Simulation summary

MgFeF6 (R-3, no. 148) by optPBE-vdW -> theoretical electronic band gap 0.0 eV